Calculated properties

DFT-PBE predicts that Nb₂CSi in Pmmn, orthorhombic has a near-Fermi-level density of states (DOS, window half-width ≈ 0.2 eV) of 0.596 states/eV per atom.